Simulation summary

| crystal | space group | case | theory | remark | result |
|---|---|---|---|---|---|
| wolframite InTaO4 | P2/c | - | PBEsol | doubtful: two programs disagree under PBEsol | 193 nm extinction coefficient 1.560 |
| Al₂PN | No. 38 | - | rev-vdW-DF2 | - | 193 nm extinction coefficient 2.811 |
| potassium niobium oxide | No. 221 | - | HSE06 | doubtful: two programs disagree under PBEsol | 193 nm extinction coefficient 1.226 |
| YLiO₂ (yttrium lithium oxide) | No. 194 | - | PBEsol | - | 193 nm extinction coefficient 1.210; zero-frequency electronic refractive index (directional average) 1.864; signed birefringence (n_ε − n_ω) -0.236 |
| SrPbHf₂O₆ (strontium lead hafnium oxide) | No. 44 | - | PBEsol | - | 193 nm extinction coefficient 1.911 |
| intermetallic KSrBi | No. 129 | - | LDA | - | 193 nm extinction coefficient 0.964 |
| CsCaSbCl₆ | No. 149 | - | PBEsol | - | 193 nm extinction coefficient 0.244 |
| platinum monogermanide | No. 194 | cell parameters taken from NiGe | PBEsol | - | 193 nm extinction coefficient 1.666 |
| intermetallic NbCo₂Pb | No. 225 | - | r2SCAN | doubtful: two programs disagree under PBEsol | 193 nm extinction coefficient 2.364 |
| AlB₄N₅ | No. 44 | - | PBEsol | - | 193 nm extinction coefficient 0.081 |
| SrNb₂Se₆ (strontium niobium selenide) | No. 162 | - | PBEsol | - | 193 nm extinction coefficient 1.511 |
| krypton | No. 225 | - | G0W0+BSE | - | 193 nm extinction coefficient 0.000 |
| molybdenum trichloride | No. 221 | pressure: 1 GPa | r2SCAN | doubtful | 193 nm extinction coefficient 1.535 |
| intermetallic WIrCu | No. 107 | - | r2SCAN | doubtful: two programs disagree under PBEsol | 193 nm extinction coefficient 2.854 |
| SrVSbO₆ | No. 1 | - | PBEsol | doubtful: two programs disagree under PBEsol | 193 nm extinction coefficient 1.226 |
| sodium hydrogen selenide | No. 12 | - | rev-vdW-DF2 | doubtful | 193 nm extinction coefficient 1.055 |
| CaRhAs (calcium rhodium arsenide) | No. 131 | - | r2SCAN-L | - | 193 nm extinction coefficient 1.454 |
| Cs₆BiSbSe₆ | No. 160 | - | PBEsol | - | 193 nm extinction coefficient 1.505 |
| CsMgIrCl6 | P312 | - | r2SCAN | - | 193 nm extinction coefficient 1.192 |
| Mg2Cd2S3Se | R3m | - | PBEsol | - | 193 nm extinction coefficient 1.650 |
| Mg₂Al₂O₅ (magnesium aluminum oxide) | No. 194 | - | PBEsol | - | 193 nm extinction coefficient 0.359; zero-frequency electronic refractive index (directional average) 1.789; signed birefringence (n_ε − n_ω) -0.036 |
| GeCO₄ | No. 82 | - | G0W0+BSE | - | 193 nm extinction coefficient 0.000 |
| Ba3GeTe4 | P4/mmm | - | HSE06 | doubtful: two programs disagree under PBEsol | 193 nm extinction coefficient 1.740 |
| BaSrAgAs | F-43m | - | PBEsol | - | 193 nm extinction coefficient 1.658; signed birefringence (n_ε − n_ω) 0.000 |